## baddeleyite-type HfO₂, defect pair of La on the Hf site and Sc on the Hf site, -1 charge state, S = 1/2, symmetry close to C1
r2SCAN on HSE06 geometries results
remark: this charge is never the stable one
integrated spin density summed over all Hf sites: -0.02 electrons
integrated spin density summed over all La sites: 0.03 electrons
integrated spin density summed over all O sites: 1.00 electrons
integrated spin density summed over all Sc sites: -0.01 electrons